DFT results

With r2SCAN+rVV10, we obtain for Nb3VO10 (Pm) (remark: doubtful: it includes the strain energy of another functional's geometry) an energy of mixing from V2O5 and Nb2O5 in the P21/m structure of 31.49 meV/atom.
Calculations on NbV3O10 (Pm) with r2SCAN+rVV10 (remark: doubtful: it includes the strain energy of another functional's geometry) yield an energy of mixing from V2O5 and Nb2O5 in the P21/m structure of 19.63 meV/atom.